Calculated properties

## HfSiC2 (R3m)
GW (G0W0@PBE) results
calculated band-gap energy: 1.70 eV